PBEsol at r²SCAN's lattice gives C on B's site next to C on N's site in BN (space group F-43m) (charge 0, C3v symmetry) a bond length C-C (at the defect) of 1.494 Å.